Calculated properties

At the r2SCAN+rVV10 level, C9H15F6N3O3PRe [P21] shows a volume of 9.5 Å³/atom.